r2SCAN run on Li2CdSiSe4 (space group Pna21) finished: total magnetic moment per atom = 0.00 μB/atom
r2SCAN+D4 run on bismuth oxytelluride (space group I4/mmm) finished: total magnetic moment per atom = 0.00 μB/atom
r2SCAN run on Ra4CuAsS3 (space group P4/nmm) finished: total magnetic moment per atom = 0.00 μB/atom
r2SCAN+rVV10 run on MgRu3Si4 (magnesium ruthenium silicide) (space group P-1) finished: total magnetic moment per atom = 0.00 μB/atom
r2SCAN+rVV10 run on tantalum oxide dichloride (space group C2/m) finished: total magnetic moment per atom = 0.00 μB/atom
r2SCAN run on intermetallic RhAuSn2 (space group C2/m) finished: total magnetic moment per atom = 0.00 μB/atom
r2SCAN run on LiLaNd3AlO8 (space group Amm2) (remark: 4f moments left out) finished: total magnetic moment per atom = 0.00 μB/atom
r2SCAN+rVV10 run on InSbS3 (space group R-3) finished: total magnetic moment per atom = 0.00 μB/atom
r2SCAN run on Hf2Ni3Si4 (space group Cmce) finished: total magnetic moment per atom = 0.00 μB/atom
r2SCAN run on Hf3ZnC2Bi (space group R3m) finished: total magnetic moment per atom = 0.00 μB/atom
r2SCAN run on rutile GeO2 (space group P42/mnm) finished: total magnetic moment per atom = 0.00 μB/atom
HSE06 run on monoclinic double perovskite Sr2ScNbO6 finished: total magnetic moment per atom = 0.00 μB/atom